First-principles data

Within r²SCAN+rVV10//rev-vdW-DF2, an adlayer of MoCp on Mo(321) (1.67 nm² cell) (remark: not checked against measurements; at best metastable in rev-vdW-DF2) is found to have an adlayer formation energy per adsorbate at 3.0/nm², with bulk Mo, gaseous CH4 and gaseous H2 as reference states of 4.38 eV.

an adlayer of dmpd on Ru(10-15) (1.69 nm² cell, dmpd: 2,4-dimethylpentadienyl) was studied in r²SCAN+rVV10//rev-vdW-DF2 (remark: not checked against measurements; a forced packing, past saturation), where its E_form per adsorbate (mean, 3.0 nm⁻², reference states CH4(g), H2(g)) equals 5.49 eV.